Formula  Space group  Theory  Result
orthorhombic manganese cobalt boride (MnCo₂B₃)  P2₁2₁2₁, orthorhombic  DFT (r2SCAN)  net magnetization 0.45 Bohr magnetons per atom
monoclinic ordered K₀.₅Na₀.₅CuO₂  P2/m, monoclinic  r2SCAN+rVV10  enthalpy of formation -1.15 eV per atom
tetragonal rubidium gold chloride (RbAuCl₃)  I4/mmm, tetragonal  hybrid DFT (HSE06)  calculated energy band gap 0.70 eV
triclinic BaSiB₂O₆  P1, triclinic  G0W0 with spin-orbit coupling  calculated energy band gap 8.94 eV